Calculated properties

tetragonal (P42/nmc) ZrO2 with Ga on 6.25% of the cation sites and Nb on 6.25% of the cation sites, stress-free, one quasi-random Zr28Ga2Nb2O64 cell; PBEsol (remark: not checked against measurements; the cell is held, and may deform if free); mean optical permittivity 5.59
monoclinic (P21/c) HfO2 with B on 12.5% of the cation sites and compensating vacancies on 3.12% of the O sites, stress-free, one quasi-random Hf28B4O62 cell; PBEsol (remark: not checked against measurements); mean optical permittivity 4.62